Simulation summary

- 4H-SiC, Ir_C center, on the 2a site with 4 Si neighbours at a mean 1.89 Å: DFT-HSE06 minimum Ir–Si interatomic distance in charge state +1 2.19 Å, distance of the Ir atom from the lattice site, charge +1 0.08 Å, minimum Ir–Si interatomic distance in charge state 0 2.21 Å, distance of the Ir atom from the lattice site, charge 0 0.43 Å, minimum Ir–Si interatomic distance in charge state -1 2.22 Å, distance of the Ir atom from the lattice site, charge -1 0.56 Å
- zinc-blende Ge0.5Si0.5 (F-43m), Ir_Ge center: DD-RSH-CAM minimum Ir–Si interatomic distance in charge state +1 2.32 Å, distance of the Ir atom from the lattice site, charge +1 0.06 Å, minimum Ir–Si interatomic distance in charge state 0 2.29 Å, distance of the Ir atom from the lattice site, charge 0 0.09 Å, minimum Ir–Si interatomic distance in charge state -1 2.26 Å, distance of the Ir atom from the lattice site, charge -1 0.25 Å